Q: What does DFT-LDA give for a sliding vdW homobilayer of GaSe (0° twist, initial stacking AbbA BccB, final stacking AbbA CaaC) (in-plane lattice strained -2% along both axes, site letters run upward, cations lowercase and anions uppercase) (remark: not checked against measurements)?
A: The energy of a shear domain wall (Frenkel-Kontorova model) is 0.683 eV/nm, the energy of a tensile domain wall (Frenkel-Kontorova model) is 1.130 eV/nm and the width of a tensile domain wall (Frenkel-Kontorova model) is 7.60 nm.

Q: What does rev-vdW-DF2 give for an antiparallel bilayer of MgCl2 sliding from AbC AcB to AbC BaC stacking (sites lettered from the bottom, anions in capitals) (remark: not checked against measurements)?
A: The energy of a shear domain wall (Frenkel-Kontorova model) is 0.399 eV/nm, the energy of a tensile domain wall (Frenkel-Kontorova model) is 0.644 eV/nm and the width of a tensile domain wall (Frenkel-Kontorova model) is 5.89 nm.

Q: What does DFT-LDA give for a bilayer of WSSe (Se-W-S from the bottom) on WSSe (S-W-Se from the bottom) sliding from AbA BcB to AbA CaC stacking (layers pressed together at 4 GPa, registry given from bottom to top, anions as capital letters) (remark: not checked against measurements)?
A: The energy of a shear domain wall (Frenkel-Kontorova model) is 1.649 eV/nm, the energy of a tensile domain wall (Frenkel-Kontorova model) is 2.588 eV/nm and the width of a tensile domain wall (Frenkel-Kontorova model) is 3.98 nm.

Task: estimate the r²SCAN+rVV10 result for the GaSe-type In2SeTe bilayer (upper layer Te-In-In-Se, lower layer Se-In-In-Te, from the bottom) sliding from AbbA BccB to AbbA CaaC stacking (stacking order: bottom → top, anions: uppercase) (remark: not checked against measurements).
Answer: energy of a shear domain wall (Frenkel-Kontorova model) 0.630 eV/nm, energy of a tensile domain wall (Frenkel-Kontorova model) 1.047 eV/nm and width of a tensile domain wall (Frenkel-Kontorova model) 6.20 nm